Calculated properties

Q: What does scalar-relativistic r2SCAN give for the isolated neutral Cr–Mn diatomic system (lab energies for Cr on stationary Mn, classical scattering off the repulsive wall of the lowest electronic state found) (remark: not checked against measurements)?
A: The −(1/N)(dE/dx)_n at E = 195 eV is 269 eV Å², the −(1/N)(dE/dx)_n at E = 584 eV is 513 eV Å², the −(1/N)(dE/dx)_n at E = 1946 eV is 961 eV Å² and the −(1/N)(dE/dx)_n at E = 5839 eV is 1490 eV Å².

Q: What does scalar-relativistic r2SCAN give for a homonuclear pair of neutral neon atoms in isolation (lowest electronic state found, classical scattering by the repulsive part of the potential, Ne striking Ne at rest, by laboratory energy) (remark: this method missed its lab check on noble gases' repulsion below 80 eV)?
A: The −(1/N)(dE/dx)_n at E = 200 eV is 205 eV Å², the −(1/N)(dE/dx)_n at E = 600 eV is 287 eV Å², the −(1/N)(dE/dx)_n at E = 2000 eV is 412 eV Å² and the −(1/N)(dE/dx)_n at E = 6000 eV is 475 eV Å².

Q: What does scalar-relativistic r2SCAN give for the isolated neutral La–Au diatomic system (lab energies for Au on stationary La, classical scattering off the repulsive wall of the lowest electronic state found) (remark: not checked against measurements)?
A: The −(1/N)(dE/dx)_n at E = 242 eV is 664 eV Å², the −(1/N)(dE/dx)_n at E = 725 eV is 1340 eV Å², the −(1/N)(dE/dx)_n at E = 2418 eV is 2680 eV Å² and the −(1/N)(dE/dx)_n at E = 7254 eV is 4540 eV Å².

Task: estimate the scalar-relativistic r2SCAN result for the isolated neutral Be–Te diatomic system (lab energies for Te on stationary Be, classical scattering off the repulsive wall of the lowest electronic state found) (remark: not checked against measurements).
Answer: −(1/N)(dE/dx)_n at E = 1516 eV 477 eV Å², −(1/N)(dE/dx)_n at E = 4548 eV 775 eV Å², −(1/N)(dE/dx)_n at E = 15159 eV 1140 eV Å² and −(1/N)(dE/dx)_n at E = 45476 eV 1410 eV Å²

Task: estimate the scalar-relativistic r2SCAN result for the isolated neutral Na–Rb diatomic system (lab energies for Na on stationary Rb, classical scattering off the repulsive wall of the lowest electronic state found) (remark: not checked against measurements).
Answer: −(1/N)(dE/dx)_n at E = 127 eV 146 eV Å², −(1/N)(dE/dx)_n at E = 381 eV 239 eV Å², −(1/N)(dE/dx)_n at E = 1269 eV 392 eV Å² and −(1/N)(dE/dx)_n at E = 3807 eV 529 eV Å²

Q: What does scalar-relativistic r2SCAN give for an isolated pair of neutral Ne and Y atoms (lowest electronic state found, classical scattering by the repulsive part of the potential, Y striking Ne at rest, by laboratory energy) (remark: not checked against measurements)?
A: The −(1/N)(dE/dx)_n at E = 541 eV is 508 eV Å², the −(1/N)(dE/dx)_n at E = 1622 eV is 871 eV Å², the −(1/N)(dE/dx)_n at E = 5406 eV is 1450 eV Å² and the −(1/N)(dE/dx)_n at E = 16217 eV is 1970 eV Å².

Task: estimate the scalar-relativistic r2SCAN result for an isolated pair of neutral Br and Kr atoms (lowest electronic state found, classical scattering by the repulsive part of the potential, Br striking Kr at rest, by laboratory energy) (remark: not checked against measurements).
Answer: −(1/N)(dE/dx)_n at E = 195 eV 464 eV Å², −(1/N)(dE/dx)_n at E = 586 eV 830 eV Å², −(1/N)(dE/dx)_n at E = 1954 eV 1440 eV Å² and −(1/N)(dE/dx)_n at E = 5861 eV 2270 eV Å²

Task: estimate the scalar-relativistic r2SCAN result for the isolated neutral Mg–Y diatomic system (lab energies for Mg on stationary Y, classical scattering off the repulsive wall of the lowest electronic state found) (remark: not checked against measurements).
Answer: −(1/N)(dE/dx)_n at E = 127 eV 162 eV Å², −(1/N)(dE/dx)_n at E = 382 eV 263 eV Å², −(1/N)(dE/dx)_n at E = 1273 eV 425 eV Å² and −(1/N)(dE/dx)_n at E = 3820 eV 587 eV Å²

Task: estimate the scalar-relativistic r2SCAN result for the isolated neutral F–Bi diatomic system (lab energies for Bi on stationary F, classical scattering off the repulsive wall of the lowest electronic state found) (remark: not checked against measurements).
Answer: −(1/N)(dE/dx)_n at E = 1200 eV 652 eV Å², −(1/N)(dE/dx)_n at E = 3600 eV 1200 eV Å², −(1/N)(dE/dx)_n at E = 12000 eV 2040 eV Å² and −(1/N)(dE/dx)_n at E = 36000 eV 2980 eV Å²

Q: What does scalar-relativistic r2SCAN give for the isolated neutral B–Tc diatomic system (lab energies for B on stationary Tc, classical scattering off the repulsive wall of the lowest electronic state found) (remark: not checked against measurements)?
A: The −(1/N)(dE/dx)_n at E = 111 eV is 45.9 eV Å², the −(1/N)(dE/dx)_n at E = 333 eV is 79.5 eV Å², the −(1/N)(dE/dx)_n at E = 1110 eV is 121 eV Å² and the −(1/N)(dE/dx)_n at E = 3331 eV is 157 eV Å².

Q: What does scalar-relativistic r2SCAN give for the isolated neutral Br–Pt diatomic system (lab energies for Pt on stationary Br, classical scattering off the repulsive wall of the lowest electronic state found) (remark: not checked against measurements)?
A: The −(1/N)(dE/dx)_n at E = 344 eV is 686 eV Å², the −(1/N)(dE/dx)_n at E = 1032 eV is 1370 eV Å², the −(1/N)(dE/dx)_n at E = 3441 eV is 2620 eV Å² and the −(1/N)(dE/dx)_n at E = 10324 eV is 4330 eV Å².

Task: estimate the scalar-relativistic r2SCAN result for the isolated neutral In–W diatomic system (lab energies for W on stationary In, classical scattering off the repulsive wall of the lowest electronic state found) (remark: not checked against measurements).
Answer: −(1/N)(dE/dx)_n at E = 260 eV 678 eV Å², −(1/N)(dE/dx)_n at E = 780 eV 1310 eV Å², −(1/N)(dE/dx)_n at E = 2601 eV 2510 eV Å² and −(1/N)(dE/dx)_n at E = 7803 eV 4260 eV Å²

Q: What does scalar-relativistic r2SCAN give for the isolated neutral F–La diatomic system (lab energies for F on stationary La, classical scattering off the repulsive wall of the lowest electronic state found) (remark: not checked against measurements)?
A: The −(1/N)(dE/dx)_n at E = 114 eV is 74.8 eV Å², the −(1/N)(dE/dx)_n at E = 341 eV is 143 eV Å² and the −(1/N)(dE/dx)_n at E = 1137 eV is 239 eV Å².

Task: estimate the scalar-relativistic r2SCAN result for the isolated neutral Kr–I diatomic system (lab energies for I on stationary Kr, classical scattering off the repulsive wall of the lowest electronic state found) (remark: not checked against measurements).
Answer: −(1/N)(dE/dx)_n at E = 251 eV 684 eV Å², −(1/N)(dE/dx)_n at E = 754 eV 1240 eV Å², −(1/N)(dE/dx)_n at E = 2514 eV 2220 eV Å² and −(1/N)(dE/dx)_n at E = 7543 eV 3480 eV Å²

Q: What does scalar-relativistic r2SCAN give for an isolated pair of neutral I and Au atoms (lowest electronic state found, classical scattering by the repulsive part of the potential, Au striking I at rest, by laboratory energy) (remark: not checked against measurements)?
A: The −(1/N)(dE/dx)_n at E = 255 eV is 702 eV Å², the −(1/N)(dE/dx)_n at E = 766 eV is 1420 eV Å², the −(1/N)(dE/dx)_n at E = 2552 eV is 2770 eV Å² and the −(1/N)(dE/dx)_n at E = 7656 eV is 4650 eV Å².

Task: estimate the scalar-relativistic r2SCAN result for the isolated neutral Ne–Nb diatomic system (lab energies for Nb on stationary Ne, classical scattering off the repulsive wall of the lowest electronic state found) (remark: not checked against measurements).
Answer: −(1/N)(dE/dx)_n at E = 560 eV 511 eV Å², −(1/N)(dE/dx)_n at E = 1681 eV 872 eV Å², −(1/N)(dE/dx)_n at E = 5604 eV 1480 eV Å² and −(1/N)(dE/dx)_n at E = 16812 eV 2030 eV Å²

Q: What does scalar-relativistic r2SCAN give for the isolated neutral Fe–Ag diatomic system (lab energies for Ag on stationary Fe, classical scattering off the repulsive wall of the lowest electronic state found) (remark: not checked against measurements)?
A: The −(1/N)(dE/dx)_n at E = 293 eV is 537 eV Å², the −(1/N)(dE/dx)_n at E = 879 eV is 996 eV Å², the −(1/N)(dE/dx)_n at E = 2932 eV is 1840 eV Å² and the −(1/N)(dE/dx)_n at E = 8795 eV is 2980 eV Å².

Q: What does scalar-relativistic r2SCAN give for the isolated neutral K–Se diatomic system (lab energies for K on stationary Se, classical scattering off the repulsive wall of the lowest electronic state found) (remark: not checked against measurements)?
A: The −(1/N)(dE/dx)_n at E = 150 eV is 266 eV Å², the −(1/N)(dE/dx)_n at E = 449 eV is 468 eV Å², the −(1/N)(dE/dx)_n at E = 1495 eV is 753 eV Å² and the −(1/N)(dE/dx)_n at E = 4485 eV is 1100 eV Å².

Task: estimate the scalar-relativistic r2SCAN result for the isolated neutral N–Ba diatomic system (lab energies for N on stationary Ba, classical scattering off the repulsive wall of the lowest electronic state found) (remark: not checked against measurements).
Answer: −(1/N)(dE/dx)_n at E = 110 eV 56.7 eV Å², −(1/N)(dE/dx)_n at E = 331 eV 101 eV Å², −(1/N)(dE/dx)_n at E = 1102 eV 161 eV Å² and −(1/N)(dE/dx)_n at E = 3306 eV 218 eV Å²

Task: estimate the scalar-relativistic r2SCAN result for the isolated neutral Sn–Te diatomic system (lab energies for Sn on stationary Te, classical scattering off the repulsive wall of the lowest electronic state found) (remark: not checked against measurements).
Answer: −(1/N)(dE/dx)_n at E = 193 eV 544 eV Å², −(1/N)(dE/dx)_n at E = 579 eV 1060 eV Å², −(1/N)(dE/dx)_n at E = 1930 eV 2020 eV Å² and −(1/N)(dE/dx)_n at E = 5791 eV 3250 eV Å²

Task: estimate the scalar-relativistic r2SCAN result for the isolated neutral Kr–Hg diatomic system (lab energies for Hg on stationary Kr, classical scattering off the repulsive wall of the lowest electronic state found) (remark: not checked against measurements).
Answer: −(1/N)(dE/dx)_n at E = 339 eV 751 eV Å², −(1/N)(dE/dx)_n at E = 1018 eV 1440 eV Å², −(1/N)(dE/dx)_n at E = 3394 eV 2740 eV Å² and −(1/N)(dE/dx)_n at E = 10181 eV 4490 eV Å²

Task: estimate the scalar-relativistic r2SCAN result for the isolated neutral As–Os diatomic system (lab energies for As on stationary Os, classical scattering off the repulsive wall of the lowest electronic state found) (remark: not checked against measurements).
Answer: −(1/N)(dE/dx)_n at E = 139 eV 264 eV Å², −(1/N)(dE/dx)_n at E = 418 eV 516 eV Å², −(1/N)(dE/dx)_n at E = 1394 eV 974 eV Å² and −(1/N)(dE/dx)_n at E = 4182 eV 1640 eV Å²

Task: estimate the scalar-relativistic r2SCAN result for the isolated neutral Cl–Br diatomic system (lab energies for Br on stationary Cl, classical scattering off the repulsive wall of the lowest electronic state found) (remark: not checked against measurements).
Answer: −(1/N)(dE/dx)_n at E = 325 eV 538 eV Å², −(1/N)(dE/dx)_n at E = 976 eV 957 eV Å², −(1/N)(dE/dx)_n at E = 3254 eV 1540 eV Å² and −(1/N)(dE/dx)_n at E = 9762 eV 2210 eV Å²

Q: What does scalar-relativistic r2SCAN give for the isolated neutral Be–Ge diatomic system (lab energies for Be on stationary Ge, classical scattering off the repulsive wall of the lowest electronic state found) (remark: not checked against measurements)?
A: The −(1/N)(dE/dx)_n at E = 112 eV is 42.4 eV Å², the −(1/N)(dE/dx)_n at E = 337 eV is 66.4 eV Å², the −(1/N)(dE/dx)_n at E = 1124 eV is 93.4 eV Å² and the −(1/N)(dE/dx)_n at E = 3372 eV is 109 eV Å².

Task: estimate the scalar-relativistic r2SCAN result for the isolated neutral Ar–Rh diatomic system (lab energies for Rh on stationary Ar, classical scattering off the repulsive wall of the lowest electronic state found) (remark: not checked against measurements).
Answer: −(1/N)(dE/dx)_n at E = 358 eV 553 eV Å², −(1/N)(dE/dx)_n at E = 1073 eV 1030 eV Å², −(1/N)(dE/dx)_n at E = 3576 eV 1850 eV Å² and −(1/N)(dE/dx)_n at E = 10728 eV 2720 eV Å²

Task: estimate the scalar-relativistic r2SCAN result for the isolated neutral Br–Xe diatomic system (lab energies for Xe on stationary Br, classical scattering off the repulsive wall of the lowest electronic state found) (remark: not checked against measurements).
Answer: −(1/N)(dE/dx)_n at E = 264 eV 697 eV Å², −(1/N)(dE/dx)_n at E = 793 eV 1270 eV Å², −(1/N)(dE/dx)_n at E = 2643 eV 2270 eV Å² and −(1/N)(dE/dx)_n at E = 7929 eV 3550 eV Å²

Task: estimate the scalar-relativistic r2SCAN result for an isolated pair of neutral Ag and Hg atoms (lowest electronic state found, classical scattering by the repulsive part of the potential, Ag striking Hg at rest, by laboratory energy) (remark: not checked against measurements).
Answer: −(1/N)(dE/dx)_n at E = 154 eV 403 eV Å², −(1/N)(dE/dx)_n at E = 461 eV 786 eV Å², −(1/N)(dE/dx)_n at E = 1538 eV 1500 eV Å² and −(1/N)(dE/dx)_n at E = 4613 eV 2540 eV Å²

Task: estimate the scalar-relativistic r2SCAN result for an isolated pair of neutral O and Lu atoms (lowest electronic state found, classical scattering by the repulsive part of the potential, O striking Lu at rest, by laboratory energy) (remark: not checked against measurements).
Answer: −(1/N)(dE/dx)_n at E = 109 eV 44.7 eV Å², −(1/N)(dE/dx)_n at E = 327 eV 84.8 eV Å², −(1/N)(dE/dx)_n at E = 1091 eV 150 eV Å² and −(1/N)(dE/dx)_n at E = 3274 eV 218 eV Å²

Task: estimate the scalar-relativistic r2SCAN result for an isolated pair of neutral Ga and Te atoms (lowest electronic state found, classical scattering by the repulsive part of the potential, Ga striking Te at rest, by laboratory energy) (remark: not checked against measurements).
Answer: −(1/N)(dE/dx)_n at E = 155 eV 321 eV Å², −(1/N)(dE/dx)_n at E = 464 eV 618 eV Å², −(1/N)(dE/dx)_n at E = 1546 eV 1160 eV Å² and −(1/N)(dE/dx)_n at E = 4639 eV 1820 eV Å²

Task: estimate the scalar-relativistic r2SCAN result for an isolated pair of neutral Li and In atoms (lowest electronic state found, classical scattering by the repulsive part of the potential, Li striking In at rest, by laboratory energy) (remark: not checked against measurements).
Answer: −(1/N)(dE/dx)_n at E = 106 eV 24.7 eV Å², −(1/N)(dE/dx)_n at E = 318 eV 38.4 eV Å², −(1/N)(dE/dx)_n at E = 1060 eV 53.8 eV Å² and −(1/N)(dE/dx)_n at E = 3181 eV 64.8 eV Å²

Q: What does scalar-relativistic r2SCAN give for the isolated neutral Nb–Ag diatomic system (lab energies for Nb on stationary Ag, classical scattering off the repulsive wall of the lowest electronic state found) (remark: not checked against measurements)?
A: The −(1/N)(dE/dx)_n at E = 186 eV is 445 eV Å², the −(1/N)(dE/dx)_n at E = 558 eV is 861 eV Å², the −(1/N)(dE/dx)_n at E = 1861 eV is 1670 eV Å² and the −(1/N)(dE/dx)_n at E = 5584 eV is 2690 eV Å².

Task: estimate the scalar-relativistic r2SCAN result for the isolated neutral N–Zn diatomic system (lab energies for N on stationary Zn, classical scattering off the repulsive wall of the lowest electronic state found) (remark: not checked against measurements).
Answer: −(1/N)(dE/dx)_n at E = 121 eV 75.4 eV Å², −(1/N)(dE/dx)_n at E = 364 eV 126 eV Å², −(1/N)(dE/dx)_n at E = 1214 eV 204 eV Å² and −(1/N)(dE/dx)_n at E = 3643 eV 265 eV Å²